IrNaS2 (space group P-3m1) by hybrid DFT (HSE06) → ΔH_f -0.89 eV/atom
Co2Ga3Zr3 (space group P-62m) by PET-OMat-S (machine-learned potential) → ΔH_f -0.52 eV/atom
ordered Ga0.25Al0.75As0.25Sb0.75 (space group P3m1) by SCAN+rVV10 → ΔH_f -0.19 eV/atom
Sr2IrO4 (distrontium iridium tetroxide) (space group I4/mmm) by BEEF-vdW → ΔH_f -2.00 eV/atom
C2CuK (space group P4/mmm) by SevenNet-0 (machine-learned potential) → ΔH_f 0.18 eV/atom
ordered Hf0.5Zr1.5SiC3 (space group P3m1) by DFT (r2SCAN) → ΔH_f -0.23 eV/atom
LaNiSn2 (space group Cmcm) by MS-PBEl (remark: doubtful: it includes the strain energy of another functional's geometry) → ΔH_f -0.73 eV/atom
InVO4 (indium orthovanadate) (space group I41/a) by DFT (PBEsol) → ΔH_f -2.08 eV/atom
Al4ZrHfO10 (space group Amm2) by DFT (r2SCAN) → ΔH_f -3.46 eV/atom
Au2InTi (space group P4/mmm) by hybrid DFT (HSE06) → ΔH_f -0.34 eV/atom
NbRe2Se2Te4 (space group P3m1) by DFT (r2SCAN) (remark: doubtful: it includes the strain energy of another functional's geometry) → ΔH_f -0.22 eV/atom
Sn2GeTeSe3 (space group P1), P1 order with 46% unlike pairs by DFT (LDA) (remark: doubtful: it includes the strain energy of another functional's geometry) → ΔH_f -0.20 eV/atom